Relaxed structures from a DFT study of Li on Ga's site next to Si on Ga's site in GaN (P63mc)

They can include metastable forms and reference structures, such as a clean host or a free molecule. Learned potentials proposed many of the starting structures, and made any amorphous part.

A periodic cell (Ga148LiN150Si, charge +1, net moment 2 μB), relaxed in HSE06:
300
Lattice="15.9242 0 0 -7.9621 13.7908 0 0 0 15.534" pbc="T T T"
Ga 0.001 1.84 0.001
Ga 3.184 1.839 0
Ga 6.369 1.835 0.001
Ga 9.554 1.833 0.001
Ga 12.74 1.837 0.002
Ga -1.591 4.596 0
Ga 1.593 4.597 0
Ga 4.776 4.597 0.001
Ga 7.962 4.586 0.007
Ga 11.15 4.589 0.004
Ga -3.178 7.357 0.002
Ga 0 7.356 0
Ga 3.182 7.357 0.002
Ga -1.593 10.113 -0.001
Ga 1.59 10.113 0.001
Ga 7.959 10.119 0.004
Ga -3.184 12.872 0.001
Ga -0.002 12.869 0
Ga 3.181 12.872 0.003
N 6.371 7.359 1.948
N 9.553 7.358 1.94
N -4.782 10.112 1.943
N 4.779 10.113 1.946
N 7.962 10.114 1.948
N -6.372 12.87 1.945
N 6.371 12.87 1.946
N 0 1.838 1.953
N 3.183 1.839 1.952
N 6.368 1.838 1.952
N 9.554 1.837 1.952
N 12.74 1.838 1.954
N -1.593 4.597 1.952
N 1.593 4.597 1.952
N 4.777 4.599 1.952
N 7.962 4.599 1.956
N 11.147 4.598 1.954
N -3.187 7.356 1.953
N -0.001 7.355 1.952
N 3.185 7.356 1.953
N -1.596 10.112 1.952
N 1.592 10.112 1.953
N -3.188 12.87 1.953
N -0.002 12.87 1.952
N 3.185 12.87 1.954
Ga 1.592 0.919 2.588
Ga 4.775 0.919 2.588
Ga 7.961 0.918 2.588
Ga 11.147 0.919 2.589
Ga 14.332 0.919 2.588
Ga -0.001 3.678 2.589
Ga 3.183 3.678 2.589
Ga 6.367 3.676 2.588
Ga 9.557 3.675 2.588
Ga 12.741 3.677 2.59
Ga -1.593 6.435 2.589
Ga 1.591 6.436 2.588
Ga 4.776 6.436 2.587
Ga 7.964 6.439 2.589
Ga 11.145 6.437 2.588
Ga -3.188 9.194 2.589
Ga -0.002 9.193 2.589
Ga 3.184 9.195 2.589
Ga 6.367 9.196 2.585
Ga 9.556 9.193 2.587
Ga -4.781 11.951 2.588
Ga -1.594 11.95 2.588
Ga 1.59 11.951 2.589
Ga 4.778 11.952 2.588
Ga 7.962 11.956 2.587
N 1.591 0.916 4.544
N 4.775 0.919 4.542
N 7.961 0.918 4.541
N 11.147 0.919 4.541
N 14.331 0.917 4.543
N -0.001 3.678 4.542
N 3.185 3.678 4.543
N 6.367 3.677 4.54
N 9.556 3.676 4.538
N 12.738 3.678 4.542
N -1.596 6.436 4.542
N 1.592 6.437 4.542
N 4.779 6.438 4.543
N 7.964 6.441 4.549
N 11.141 6.438 4.543
N -3.192 9.195 4.543
N -0.003 9.194 4.543
N 3.187 9.196 4.544
N 6.368 9.197 4.537
N 9.553 9.193 4.539
N -4.783 11.949 4.545
N -1.595 11.95 4.542
N 1.591 11.951 4.542
N 4.779 11.951 4.545
N 7.961 11.954 4.539
Ga -0.001 1.84 5.176
Ga 3.184 1.839 5.177
Ga 6.369 1.836 5.174
Ga 9.554 1.837 5.175
Ga 12.738 1.84 5.177
Ga -1.594 4.598 5.179
Ga 1.591 4.598 5.176
Ga 4.777 4.597 5.176
Ga 7.964 4.591 5.163
Ga 11.147 4.598 5.18
Ga -3.188 7.354 5.181
Ga -0.004 7.355 5.177
Ga 3.182 7.356 5.175
Ga 6.367 7.362 5.169
Ga 9.56 7.362 5.189
Ga -4.782 10.111 5.186
Ga -1.597 10.111 5.178
Ga 1.589 10.113 5.177
Ga 4.777 10.114 5.179
Ga 7.963 10.116 5.16
Ga -6.373 12.871 5.182
Ga -3.187 12.87 5.175
Ga -0.003 12.87 5.176
Ga 3.182 12.872 5.174
Ga 6.37 12.872 5.18
N -0.001 1.84 7.13
N 3.182 1.839 7.133
N 6.368 1.838 7.129
N 9.553 1.835 7.129
N 12.74 1.836 7.131
N -1.594 4.597 7.132
N 1.593 4.598 7.131
N 4.78 4.603 7.133
N 7.964 4.59 7.119
N 11.144 4.596 7.128
N -3.19 7.355 7.131
N -0.002 7.355 7.131
N 3.186 7.357 7.131
N 6.368 7.374 7.137
N -4.793 10.109 7.145
N -1.6 10.11 7.133
N 1.593 10.111 7.133
N 4.786 10.112 7.145
N 7.957 10.12 7.108
N -6.381 12.865 7.147
N -3.189 12.87 7.128
N -0.003 12.869 7.13
N 3.183 12.869 7.128
N 6.375 12.867 7.143
N 9.555 7.373 7.159
Ga 7.967 6.432 7.706
Ga 1.588 0.921 7.764
Ga 4.776 0.918 7.762
Ga 7.961 0.916 7.764
Ga 11.147 0.919 7.763
Ga 14.333 0.922 7.764
Ga -0.002 3.68 7.765
Ga 3.184 3.68 7.764
Ga 6.37 3.675 7.757
Ga 9.561 3.673 7.762
Ga 12.737 3.678 7.769
Ga -1.597 6.437 7.769
Ga 1.59 6.437 7.763
Ga 4.777 6.442 7.759
Ga 11.151 6.429 7.809
Ga -3.194 9.188 7.769
Ga -0.005 9.192 7.765
Ga 3.184 9.194 7.764
Ga 6.388 9.213 7.755
Ga 9.53 9.216 7.8
Ga -1.596 11.949 7.764
Ga 7.957 11.937 7.763
Ga -4.777 11.952 7.767
Ga 1.589 11.951 7.763
Ga 4.771 11.958 7.762
N 1.581 0.9 9.72
N 4.775 0.921 9.716
N 7.962 0.914 9.719
N 11.151 0.913 9.717
N 14.344 0.897 9.72
N 0.004 3.675 9.719
N 3.191 3.682 9.719
N 6.367 3.674 9.715
N 9.563 3.663 9.718
N 12.749 3.657 9.721
N 7.796 6.334 9.653
N -1.585 6.439 9.721
N 1.602 6.44 9.718
N 11.17 6.405 9.725
N 4.8 6.465 9.72
N -3.222 9.194 9.723
N -0.002 9.195 9.72
N 3.214 9.2 9.721
N -1.597 11.948 9.718
N 1.591 11.949 9.717
N -4.776 11.964 9.718
N 4.772 11.958 9.716
N 6.502 9.29 9.769
N 9.403 9.365 9.755
N 7.937 11.83 9.773
Li 9.623 7.463 10.208
Ga 11.155 4.612 10.346
Ga -3.212 7.339 10.347
Ga -4.815 10.123 10.347
Si 7.977 10.138 10.34
Ga -0.001 1.84 10.357
Ga 3.182 1.836 10.352
Ga 6.369 1.826 10.354
Ga 9.561 1.827 10.354
Ga 12.744 1.83 10.353
Ga 7.98 4.535 10.371
Ga -1.595 4.597 10.35
Ga 1.593 4.599 10.354
Ga 4.783 4.604 10.354
Ga -0.001 7.356 10.354
Ga 3.181 7.364 10.359
Ga 6.365 7.411 10.381
Ga -1.61 10.107 10.351
Ga 1.593 10.114 10.353
Ga 4.783 10.144 10.363
Ga -6.364 12.857 10.357
Ga -3.182 12.873 10.353
Ga -0.004 12.864 10.353
Ga 3.174 12.873 10.355
Ga 6.353 12.865 10.363
N 7.955 10.129 12.14
N 0 1.839 12.308
N 3.185 1.839 12.305
N 6.369 1.835 12.306
N 9.554 1.835 12.308
N 12.741 1.83 12.307
N -1.591 4.596 12.307
N 1.595 4.599 12.307
N 4.781 4.602 12.306
N 7.963 4.583 12.31
N 11.151 4.582 12.31
N -3.177 7.355 12.308
N 0.005 7.357 12.307
N 3.186 7.359 12.307
N 6.368 7.367 12.31
N -4.776 10.123 12.299
N -1.597 10.112 12.305
N 1.594 10.113 12.305
N 4.78 10.118 12.306
N -6.371 12.872 12.303
N -3.183 12.874 12.306
N -0.002 12.868 12.307
N 3.182 12.869 12.307
N 6.363 12.873 12.308
N 9.552 7.351 12.515
Ga 1.592 0.926 12.944
Ga 4.776 0.919 12.945
Ga 7.962 0.915 12.945
Ga 11.147 0.917 12.946
Ga 14.332 0.925 12.947
Ga 0.001 3.68 12.944
Ga 3.184 3.678 12.943
Ga 6.362 3.665 12.949
Ga 12.747 3.667 12.942
Ga -1.583 6.434 12.942
Ga 1.591 6.436 12.946
Ga 4.764 6.435 12.948
Ga 11.202 6.399 12.947
Ga -3.183 9.19 12.94
Ga -0.002 9.194 12.942
Ga 3.18 9.196 12.946
Ga 6.365 9.206 12.928
Ga 9.556 9.252 12.911
Ga -1.593 11.95 12.944
Ga -4.769 11.963 12.944
Ga 1.589 11.951 12.945
Ga 7.957 11.974 12.921
Ga 9.565 3.667 12.952
Ga 7.914 6.396 12.956
Ga 4.768 11.959 12.951
N 1.592 0.918 14.894
N 4.776 0.919 14.897
N 7.961 0.918 14.897
N 11.148 0.918 14.898
N 14.334 0.917 14.897
N 0.002 3.677 14.897
N 3.186 3.678 14.895
N 6.369 3.677 14.898
N 9.554 3.676 14.901
N 12.742 3.674 14.897
N -1.591 6.435 14.896
N 1.594 6.436 14.897
N 4.779 6.439 14.896
N 7.957 6.431 14.899
N 11.15 6.433 14.901
N -3.189 9.194 14.893
N -0.001 9.194 14.895
N 3.187 9.195 14.896
N 6.38 9.203 14.872
N 9.541 9.203 14.865
N 7.961 11.942 14.868
N -4.778 11.953 14.892
N -1.595 11.951 14.896
N 1.592 11.951 14.897
N 4.776 11.953 14.896
Ga 6.365 7.362 15.532
Ga 9.556 7.357 15.522
Ga -4.775 10.117 15.525
Ga 4.776 10.117 15.529
Ga -6.37 12.871 15.526
Ga 6.369 12.871 15.528

A periodic cell (Ga148LiN150Si, net moment 1 μB), relaxed in HSE06:
300
Lattice="15.9242 0 0 -7.9621 13.7908 0 0 0 15.534" pbc="T T T"
Ga 6.368 7.356 -0.001
Ga 4.777 10.111 -0.001
N 9.556 1.84 1.946
N 12.74 1.848 1.913
N 11.155 4.593 1.913
N 0.007 1.828 1.952
N 3.187 1.839 1.952
N 6.372 1.84 1.951
N 1.608 4.601 1.953
N 4.785 4.599 1.952
N 7.964 4.6 1.95
N -3.191 7.367 1.952
N 0.011 7.367 1.953
N 3.188 7.357 1.955
N 6.372 7.357 1.953
N 9.556 7.354 1.95
N -4.782 10.116 1.953
N -1.592 10.115 1.952
N 1.598 10.12 1.952
N 4.779 10.115 1.953
N 7.962 10.113 1.951
N -6.369 12.866 1.953
N -3.185 12.872 1.952
N 0.002 12.873 1.951
N 3.188 12.872 1.95
N 6.369 12.874 1.95
N -1.586 4.601 2.195
Ga 1.598 0.912 2.585
Ga 4.778 0.92 2.585
Ga 7.963 0.92 2.585
Ga 11.149 0.919 2.571
Ga 14.333 0.925 2.573
Ga 0.059 3.649 2.585
Ga 3.196 3.679 2.584
Ga 6.373 3.678 2.587
Ga 9.555 3.68 2.571
Ga 12.694 3.652 2.591
Ga 1.594 6.437 2.585
Ga 4.779 6.437 2.587
Ga 7.963 6.438 2.586
Ga 11.152 6.434 2.573
Ga -1.588 6.502 2.585
Ga -3.189 9.203 2.585
Ga 0.006 9.203 2.584
Ga 3.186 9.195 2.587
Ga 6.37 9.195 2.588
Ga 9.554 9.194 2.586
Ga -4.777 11.952 2.588
Ga -1.592 11.953 2.585
Ga 1.594 11.955 2.587
Ga 4.779 11.952 2.586
Ga 7.962 11.952 2.586
N 1.594 0.918 4.543
N 4.779 0.92 4.541
N 7.965 0.921 4.54
N 11.15 0.922 4.529
N 14.33 0.922 4.533
N 0.009 3.674 4.546
N 3.188 3.678 4.542
N 6.372 3.678 4.542
N 9.558 3.68 4.529
N 12.735 3.675 4.543
N -1.592 6.446 4.546
N 1.593 6.437 4.544
N 4.779 6.436 4.542
N 7.963 6.436 4.541
N 11.148 6.434 4.533
N -3.185 9.196 4.543
N 0.002 9.197 4.542
N 3.186 9.195 4.542
N 6.37 9.194 4.542
N 9.554 9.194 4.542
N -4.777 11.953 4.542
N -1.591 11.954 4.541
N 1.594 11.955 4.542
N 4.778 11.953 4.541
N 7.962 11.953 4.542
Ga 0 1.834 5.178
Ga 3.186 1.839 5.176
Ga 6.37 1.839 5.176
Ga 9.558 1.841 5.17
Ga 12.74 1.832 5.175
Ga -1.587 4.601 5.166
Ga 1.6 4.6 5.181
Ga 4.779 4.597 5.177
Ga 7.964 4.597 5.174
Ga 11.141 4.602 5.175
Ga -3.189 7.358 5.178
Ga 0.006 7.361 5.181
Ga 3.186 7.356 5.176
Ga 6.37 7.356 5.176
Ga 9.556 7.355 5.174
Ga -4.778 10.115 5.177
Ga -1.591 10.115 5.176
Ga 1.594 10.115 5.177
Ga 4.778 10.114 5.176
Ga 7.962 10.114 5.177
Ga -6.369 12.871 5.177
Ga -3.184 12.872 5.176
Ga 0 12.872 5.176
Ga 3.185 12.874 5.174
Ga 6.37 12.873 5.174
N -0.003 1.84 7.134
N 3.184 1.839 7.13
N 6.37 1.839 7.13
N 9.557 1.841 7.129
N 12.739 1.837 7.127
N -1.592 4.598 7.12
N 1.59 4.596 7.135
N 4.777 4.597 7.132
N 7.965 4.595 7.13
N 11.145 4.598 7.127
N -3.186 7.352 7.134
N -0.003 7.354 7.135
N 3.184 7.355 7.131
N 6.37 7.355 7.13
N 9.557 7.354 7.13
N -4.778 10.113 7.131
N -1.592 10.113 7.13
N 1.592 10.114 7.132
N 4.777 10.114 7.13
N 7.962 10.113 7.131
N -6.371 12.871 7.131
N -3.185 12.872 7.13
N 0 12.872 7.13
N 3.185 12.875 7.13
N 6.369 12.874 7.13
Ga 12.742 3.679 7.746
Ga 1.593 0.92 7.766
Ga 4.776 0.919 7.766
Ga 7.962 0.919 7.763
Ga 11.148 0.921 7.767
Ga 14.33 0.92 7.769
Ga -0.005 3.68 7.771
Ga 3.184 3.677 7.769
Ga 6.369 3.678 7.766
Ga 9.556 3.678 7.767
Ga -1.593 6.431 7.771
Ga 1.592 6.436 7.769
Ga 4.776 6.436 7.767
Ga 7.962 6.436 7.764
Ga 11.146 6.435 7.769
Ga -3.185 9.195 7.766
Ga -0.001 9.193 7.769
Ga 3.184 9.193 7.767
Ga 6.369 9.194 7.766
Ga 9.554 9.194 7.766
Ga -4.777 11.952 7.766
Ga -1.593 11.952 7.766
Ga 1.592 11.952 7.766
Ga 4.777 11.952 7.764
Ga 7.961 11.952 7.766
N 1.589 0.921 9.718
N 4.775 0.92 9.72
N 7.963 0.92 9.718
N 11.153 0.926 9.729
N 14.322 0.926 9.728
N -0.018 3.682 9.732
N 3.178 3.679 9.722
N 6.371 3.679 9.721
N 9.563 3.68 9.729
N 12.738 3.677 9.695
N -1.597 6.419 9.732
N 1.589 6.434 9.719
N 4.775 6.435 9.72
N 7.962 6.435 9.718
N 11.147 6.425 9.728
N -3.186 9.191 9.718
N -0.003 9.188 9.722
N 3.183 9.193 9.72
N 6.368 9.193 9.719
N 9.554 9.19 9.72
N -4.779 11.951 9.719
N -1.593 11.951 9.72
N 1.594 11.953 9.721
N 4.776 11.952 9.718
N 7.958 11.954 9.72
Ga 12.739 1.858 10.346
Ga 11.163 4.587 10.346
Ga 0 1.84 10.359
Ga 3.182 1.84 10.358
Ga 6.368 1.839 10.355
Ga 9.551 1.837 10.355
Ga -1.615 4.584 10.375
Ga 1.583 4.597 10.363
Ga 4.773 4.597 10.357
Ga 7.963 4.598 10.355
Ga -0.004 7.347 10.363
Ga -3.183 7.355 10.359
Ga 3.181 7.353 10.358
Ga 6.367 7.354 10.355
Ga 9.554 7.351 10.355
Ga -4.777 10.112 10.356
Ga -1.593 10.111 10.359
Ga 1.59 10.11 10.357
Ga 4.775 10.112 10.355
Ga 7.961 10.113 10.355
Ga -6.371 12.872 10.356
Ga -3.186 12.871 10.357
Ga -0.001 12.87 10.355
Ga 3.186 12.872 10.355
Ga 6.366 12.873 10.355
N -0.004 1.836 12.301
N 3.18 1.84 12.309
N 6.37 1.84 12.307
N 9.554 1.839 12.306
N 12.734 1.981 12.335
N 11.267 4.522 12.335
N 1.558 4.594 12.308
N 4.774 4.596 12.308
N 7.987 4.594 12.308
N -0.02 7.328 12.308
N 9.568 7.332 12.308
N -3.189 7.353 12.301
N 3.179 7.352 12.309
N 6.371 7.352 12.308
N -4.78 10.11 12.306
N -1.594 10.109 12.309
N 1.59 10.111 12.308
N 4.775 10.117 12.308
N 7.961 10.113 12.308
N -6.374 12.871 12.306
N -3.186 12.871 12.309
N 0.001 12.871 12.307
N 3.194 12.895 12.308
N 6.356 12.895 12.308
N -1.745 4.509 12.366
Ga 4.773 0.921 12.946
Ga 7.957 0.917 12.946
Ga 6.372 3.678 12.944
Ga 4.773 6.435 12.947
Ga 7.963 6.434 12.948
Ga 3.182 9.191 12.947
Ga 6.368 9.193 12.945
Ga 9.557 9.187 12.944
Ga -1.593 11.948 12.946
Ga -4.78 11.95 12.945
Ga 1.594 11.954 12.944
Ga 4.776 11.954 12.948
Ga 7.957 11.958 12.944
Ga 1.589 0.919 12.952
Ga 11.141 0.938 12.956
Ga 14.339 0.942 12.952
Ga -0.019 3.658 13.005
Ga 3.168 3.681 12.952
Ga 9.567 3.663 12.956
Si 12.715 3.664 12.959
Ga -1.619 6.429 13.005
Ga 1.582 6.43 12.954
Ga 11.169 6.431 12.952
Ga -3.187 9.192 12.952
Ga -0.006 9.178 12.952
N 12.631 3.615 14.682
N 1.599 0.901 14.899
N 4.778 0.919 14.897
N 7.961 0.919 14.896
N 11.141 0.907 14.895
N 14.331 0.918 14.892
N 0.052 3.639 14.899
N 3.199 3.681 14.899
N 6.372 3.679 14.895
N 9.54 3.679 14.895
N 1.595 6.438 14.901
N 4.779 6.439 14.898
N 7.96 6.438 14.897
N 11.145 6.436 14.892
N -1.6 6.5 14.899
N -3.198 9.209 14.899
N 0.01 9.204 14.899
N 3.188 9.194 14.898
N 6.369 9.194 14.896
N 9.551 9.192 14.895
N 4.778 11.95 14.897
N -4.779 11.951 14.896
N -1.592 11.953 14.897
N 1.595 11.953 14.895
N 7.958 11.951 14.895
Li -1.611 4.585 15.264
Ga 3.18 1.843 15.527
Ga 6.368 1.84 15.531
Ga 9.554 1.839 15.528
Ga 0.007 1.862 15.522
Ga 12.741 1.862 15.482
Ga 1.565 4.585 15.519
Ga 4.777 4.598 15.53
Ga 7.958 4.6 15.531
Ga 11.168 4.587 15.482
Ga -3.162 7.35 15.522
Ga -0.024 7.338 15.519
Ga 3.178 7.352 15.532
Ga 9.557 7.353 15.53
Ga -4.78 10.115 15.532
Ga -1.592 10.107 15.527
Ga 1.593 10.113 15.53
Ga 7.96 10.113 15.531
Ga -6.369 12.868 15.532
Ga -3.186 12.871 15.53
Ga 0 12.87 15.531
Ga 3.185 12.867 15.531
Ga 6.369 12.875 15.53

A periodic cell (Ga148LiN150Si, charge -1), relaxed in HSE06:
300
Lattice="15.9242 0 0 -7.9621 13.7908 0 0 0 15.534" pbc="T T T"
Ga 6.368 1.841 -0.001
Ga 4.775 4.597 0
Ga 7.963 4.599 0.001
Ga 3.175 7.35 0
Ga 6.368 7.355 0.001
Ga 9.562 7.35 -0.001
Ga -4.777 10.113 0.002
Ga 1.591 10.112 0
Ga 4.776 10.113 0.001
Ga 7.962 10.113 -0.001
Ga -6.37 12.872 0.002
Ga 0.001 12.87 -0.001
Ga 3.186 12.872 0.001
Ga 6.369 12.881 -0.001
N 9.554 1.839 1.949
N 12.737 1.851 1.919
N 11.156 4.589 1.919
N 0.004 1.833 1.953
N 3.186 1.839 1.952
N 6.371 1.839 1.953
N -1.597 4.594 2.019
N 1.598 4.598 1.954
N 4.782 4.597 1.955
N 7.964 4.597 1.954
N -3.188 7.362 1.953
N 0.003 7.36 1.954
N 3.187 7.357 1.955
N 6.371 7.356 1.955
N 9.555 7.353 1.952
N -4.78 10.115 1.956
N -1.592 10.115 1.952
N 1.594 10.117 1.955
N 4.778 10.114 1.955
N 7.962 10.113 1.954
N -6.369 12.869 1.956
N -3.185 12.872 1.954
N 0.001 12.873 1.953
N 3.186 12.873 1.954
N 6.368 12.874 1.952
Ga 1.586 0.925 2.584
Ga 4.774 0.921 2.585
Ga 7.964 0.921 2.586
Ga 11.158 0.93 2.572
Ga 14.331 0.935 2.569
Ga -0.032 3.697 2.556
Ga 3.176 3.681 2.582
Ga 6.371 3.679 2.588
Ga 9.569 3.682 2.572
Ga 12.775 3.698 2.57
Ga -1.592 6.399 2.556
Ga 1.583 6.431 2.579
Ga 4.775 6.435 2.587
Ga 7.965 6.436 2.587
Ga 11.16 6.427 2.569
Ga -3.183 9.186 2.584
Ga -0.001 9.185 2.582
Ga 3.183 9.192 2.587
Ga 6.37 9.194 2.588
Ga 9.557 9.192 2.586
Ga -1.593 11.949 2.585
Ga -4.778 11.952 2.588
Ga 1.594 11.953 2.588
Ga 4.778 11.955 2.587
Ga 7.961 11.955 2.586
N 1.593 0.917 4.544
N 4.778 0.919 4.542
N 7.963 0.92 4.543
N 11.147 0.919 4.533
N 14.329 0.92 4.533
N 0.011 3.671 4.546
N 3.189 3.677 4.542
N 6.371 3.678 4.544
N 9.553 3.678 4.532
N 12.726 3.67 4.55
N -1.593 6.45 4.546
N 1.593 6.436 4.543
N 4.778 6.436 4.543
N 7.962 6.436 4.543
N 11.146 6.433 4.533
N -3.187 9.197 4.544
N 0.001 9.198 4.542
N 3.185 9.195 4.543
N 6.369 9.194 4.544
N 9.553 9.193 4.543
N -4.777 11.952 4.544
N -1.592 11.953 4.542
N 1.593 11.954 4.544
N 4.777 11.952 4.543
N 7.961 11.952 4.543
Ga -1.59 4.599 5.138
Ga -0.001 1.845 5.169
Ga 3.183 1.84 5.173
Ga 6.369 1.839 5.176
Ga 9.558 1.841 5.17
Ga 12.738 1.841 5.169
Ga 1.588 4.594 5.171
Ga 4.776 4.596 5.175
Ga 7.965 4.595 5.173
Ga 11.148 4.595 5.169
Ga -3.181 7.352 5.169
Ga -0.005 7.353 5.171
Ga 3.181 7.353 5.173
Ga 6.369 7.354 5.176
Ga 9.559 7.352 5.172
Ga -4.777 10.113 5.175
Ga -1.592 10.111 5.173
Ga 1.591 10.113 5.175
Ga 4.776 10.114 5.176
Ga 7.962 10.114 5.176
Ga -6.37 12.873 5.175
Ga -3.185 12.872 5.176
Ga 0 12.871 5.176
Ga 3.185 12.875 5.173
Ga 6.369 12.877 5.172
N -0.003 1.837 7.133
N 3.185 1.839 7.13
N 6.369 1.839 7.132
N 9.556 1.84 7.131
N 12.737 1.834 7.128
N -1.593 4.597 7.113
N 1.591 4.596 7.133
N 4.777 4.597 7.132
N 7.963 4.595 7.132
N 11.141 4.598 7.128
N -3.188 7.354 7.133
N -0.002 7.355 7.133
N 3.185 7.356 7.13
N 6.369 7.355 7.132
N 9.555 7.354 7.131
N -4.779 10.113 7.131
N -1.593 10.114 7.13
N 1.592 10.114 7.132
N 4.777 10.114 7.132
N 7.961 10.113 7.132
N -6.371 12.87 7.131
N -3.185 12.871 7.132
N -0.001 12.872 7.132
N 3.184 12.874 7.132
N 6.369 12.872 7.131
Ga 12.743 3.68 7.736
Ga 1.59 0.921 7.763
Ga 4.775 0.92 7.767
Ga 7.962 0.92 7.764
Ga 11.149 0.921 7.767
Ga 14.329 0.921 7.765
Ga -0.008 3.681 7.76
Ga 3.181 3.678 7.766
Ga 6.369 3.678 7.766
Ga 9.557 3.679 7.767
Ga -1.594 6.427 7.76
Ga 1.59 6.435 7.763
Ga 4.775 6.435 7.766
Ga 7.962 6.435 7.764
Ga 11.147 6.433 7.765
Ga -3.185 9.192 7.763
Ga -0.002 9.191 7.766
Ga 3.183 9.192 7.766
Ga 6.369 9.194 7.766
Ga 9.554 9.193 7.766
Ga -4.778 11.952 7.766
Ga -1.594 11.95 7.767
Ga 1.592 11.951 7.766
Ga 4.777 11.953 7.764
Ga 7.961 11.953 7.766
N 1.59 0.92 9.716
N 4.776 0.92 9.721
N 7.963 0.92 9.72
N 11.152 0.925 9.73
N 14.322 0.924 9.726
N -0.017 3.682 9.724
N 3.18 3.678 9.72
N 6.371 3.679 9.722
N 9.562 3.68 9.729
N 12.737 3.676 9.688
N -1.597 6.419 9.724
N 1.591 6.435 9.714
N 4.776 6.435 9.72
N 7.961 6.435 9.719
N 11.146 6.425 9.726
N -3.186 9.192 9.716
N -0.003 9.19 9.72
N 3.184 9.193 9.72
N 6.368 9.193 9.721
N 9.554 9.19 9.721
N -4.779 11.951 9.72
N -1.593 11.951 9.721
N 1.594 11.953 9.722
N 4.776 11.952 9.719
N 7.958 11.954 9.721
Ga 12.74 1.861 10.345
Ga 11.166 4.587 10.345
Ga -0.001 1.842 10.355
Ga 3.181 1.841 10.359
Ga 6.367 1.839 10.357
Ga 9.553 1.838 10.357
Ga -1.616 4.584 10.368
Ga 1.582 4.598 10.358
Ga 4.772 4.596 10.358
Ga 7.964 4.598 10.357
Ga -0.005 7.346 10.358
Ga -3.182 7.353 10.355
Ga 3.179 7.352 10.358
Ga 6.367 7.354 10.357
Ga 9.555 7.35 10.356
Ga -4.776 10.111 10.357
Ga -1.593 10.109 10.359
Ga 1.589 10.109 10.358
Ga 4.774 10.112 10.357
Ga 7.961 10.113 10.357
Ga -6.371 12.874 10.357
Ga -3.186 12.871 10.358
Ga -0.001 12.87 10.357
Ga 3.186 12.873 10.357
Ga 6.366 12.875 10.356
N -0.005 1.836 12.294
N 3.18 1.841 12.309
N 6.37 1.84 12.309
N 9.555 1.84 12.308
N 12.736 1.982 12.331
N 11.269 4.523 12.331
N 1.56 4.596 12.299
N 4.775 4.596 12.309
N 7.988 4.594 12.31
N -0.017 7.328 12.299
N 9.568 7.332 12.309
N -3.19 7.353 12.294
N 3.18 7.353 12.309
N 6.372 7.352 12.309
N -4.779 10.11 12.307
N -1.593 10.108 12.309
N 1.59 10.112 12.309
N 4.776 10.117 12.309
N 7.961 10.113 12.309
N -6.373 12.872 12.307
N -3.186 12.871 12.31
N 0.001 12.872 12.309
N 3.195 12.896 12.31
N 6.356 12.895 12.309
N -1.745 4.509 12.35
Ga 4.772 0.922 12.949
Ga 7.959 0.918 12.949
Ga 6.373 3.679 12.948
Ga 4.772 6.435 12.949
Ga 3.181 9.191 12.949
Ga 6.368 9.193 12.947
Ga 9.559 9.186 12.946
Ga -1.593 11.946 12.949
Ga -4.781 11.95 12.948
Ga 1.595 11.955 12.948
Ga 7.957 11.96 12.946
Ga 1.585 0.924 12.955
Ga 11.146 0.943 12.961
Ga 14.34 0.946 12.954
Ga -0.025 3.663 13.004
Ga 3.163 3.683 12.954
Ga 9.574 3.666 12.961
Si 12.722 3.668 12.964
Ga -1.618 6.422 13.005
Ga 1.579 6.428 12.954
Ga 7.965 6.433 12.951
Ga 11.174 6.43 12.954
Ga -3.185 9.186 12.955
Ga -0.007 9.173 12.954
Ga 4.776 11.956 12.951
N 12.628 3.614 14.677
N 1.598 0.9 14.9
N 4.778 0.92 14.899
N 7.962 0.92 14.898
N 11.145 0.908 14.898
N 14.331 0.919 14.891
N 0.065 3.636 14.876
N 3.201 3.682 14.899
N 6.373 3.68 14.897
N 9.543 3.682 14.898
N 1.596 6.438 14.897
N 4.78 6.439 14.899
N 7.961 6.438 14.899
N 11.146 6.436 14.891
N -1.597 6.513 14.876
N -3.199 9.209 14.9
N 0.012 9.206 14.899
N 3.189 9.195 14.899
N 6.369 9.194 14.898
N 9.551 9.192 14.897
N -4.78 11.951 14.899
N -1.592 11.953 14.899
N 1.596 11.955 14.897
N 4.778 11.95 14.899
N 7.958 11.951 14.897
Ga 3.176 1.845 15.528
Ga 9.559 1.842 15.531
Ga 0.004 1.876 15.528
Ga 12.748 1.876 15.493
Li -1.581 4.604 15.511
Ga 1.556 4.583 15.524
Ga 11.184 4.586 15.493
Ga -3.151 7.34 15.528
Ga -0.031 7.331 15.524
Ga -1.592 10.103 15.528
Ga -3.187 12.871 15.532
